DFT results

O vacancy in the interfacial region of orthorhombic HfO2(100) on amorphous SiO2, 0.7 Å into the orthorhombic HfO2 from interface 1, total charge 0, reaction: among the atoms of the O vacancy + H2, a step that breaks O-Si and forms Hf-O and Hf-H; r²SCAN (remark: one path at one site in one model; not checked against measurements); E_FS − E(site⁰) − E(H2, gas) -1.43 eV